an O vacancy with added H near the interface of amorphous Al2O3 on amorphous InGa3Zn2O8, 2.0 Å into the amorphous Al2O3 from interface 1
functional: DFT-r2SCAN
remark: one site in one model; the defect moves or rebonds away from this site; an unsure charge correction; a lower structure may be missing; the passivant doesn't stay bonded at the defect; binding against interstitial H probably comes from the glass's unlike sites, not an attraction; includes a wider rearrangement of the stack; not checked against measurements
binding energy (positive if bound) relative to interstitial H 4.1 Å into the amorphous Al2O3 (Fermi level at mid-gap of amorphous InGa3Zn2O8): 0.39 eV